Calculations on Sc5SiSe4 (I4/m, #87) with WC yield a mean density of states in a window of roughly ±0.4 eV centred on EF of 0.488 states/eV per atom.

Calculations on Cd substituting for Cu in Y2CuTe (P21/m) (1 in 8) with BLYP yield a mean density of states in a window of roughly ±0.4 eV centred on EF of 0.782 states/eV per atom.

Calculations on manganese incorporated on the cobalt sublattice (site 3 of 3) in Co5CuAl6 (Cmmm, #65) (20% Mn) with PBEsol (remark: doubtful) yield a total spin magnetic moment of the cell of 0.310 μ_B.

Calculations on the (110) surface of Pd2Au2Al (I4/mmm) (8.2 Å film) with SevenNet-0 (machine-learned potential) yield a surface energy γ of 1.07 J/m2.

Calculations on Mo2CSi (P-6m2) with PBEsol yield a bulk modulus B0 of 275 GPa.

With SOGGA, we obtain for MnFe3Co2 (Cmmm) a calculated band gap of 0.00 eV.

Calculations on a neutral W vacancy in YWO4 (C2/c) (24-atom cell) with BLYP yield a mean density of states in a window of roughly ±0.4 eV centred on EF of 0.463 states/eV per atom.

Calculations on tantalum incorporated on the vanadium sublattice in Mg3V2O8 (Cmce, #64) (1 in 4) with HSE06 yield a cell parameter a of 6.068 Å, a unit cell dimension b of 11.56 Å, a unit-cell edge length c of 8.361 Å, a mean distance between the dopant and its 4 nearest neighbours of 1.852 Å and a lattice volume change on a per-atom basis of 2.558 %.

Calculations on Mg6AuGa (I4/mmm) with PET-MAD-S 1.6 (machine-learned potential) yield a softest optical mode frequency at q = 0 (negative if unstable) of -41.42 cm-1.

With HSEsol, we obtain for a (1 0 0)-oriented Nb2Ni surface (I4/mcm, #140) (6.2 Å film) a calculated band gap of 0.00 eV.

Calculations on a neutral Ti vacancy (site 2 of 3) in Ti5N2 (P-1) (28-atom cell, N-rich) with LDA (remark: doubtful: it includes the strain energy of another functional's geometry) yield a formation energy of 1.95 eV.

With AM05, we obtain for CaBi2RuO6 (R3, #146) (remark: doubtful: the smearing may have much effect on the result) a mean density of states in a window of roughly ±0.4 eV centred on EF of 0.396 states/eV per atom, a spin polarization around the Fermi energy of -56.82 % and a maximum spin magnetic moment on a single atom of 1.260 μ_B.